First-principles data

polar orthorhombic (Pca21) HfO2 with Gd on 6.25% of the cation sites and compensating vacancies on 1.56% of the O sites, (111) film at -2% biaxial strain, one quasi-random Hf30Gd2O63 cell, uniform polarization reversal with the polar and spacer layers swapping roles by r2SCAN meta-GGA (remark: the same calculation in r2SCAN+rVV10 missed its lab check; real films switch at far lower fields) → E<sub>c</sub> (intrinsic, max. path slope, forward) 7.6 MV/cm, homogeneous-switching coercive field from the path's steepest slope, backward 9.6 MV/cm
Al<sub>0.67</sub>Sc<sub>0.33</sub>N (wurtzite), Ca content 8.33% and Hf content 8.33% of cation sites, zero stress, single Al<sub>24</sub>Sc<sub>16</sub>Hf<sub>4</sub>Ca<sub>4</sub>N<sub>48</sub> SQS, homogeneous polarization switching via the nonpolar h-BN-like phase by r2SCAN+rVV10 (remark: this method missed its lab check; real films switch at far lower fields) → E<sub>c</sub> (intrinsic, max. path slope, forward) 8.1 MV/cm, homogeneous-switching coercive field from the path's steepest slope, backward 6.7 MV/cm